| Crystal | Space group | System | Functional | Remark | net μ_spin per cell [μB] |
|---|---|---|---|---|---|
| zirconium zinc selenide Zr₃Zn₄Se | I4/mcm | iron substituting for zinc, 1/16 substitution | HSE | doubtful | 1.161 |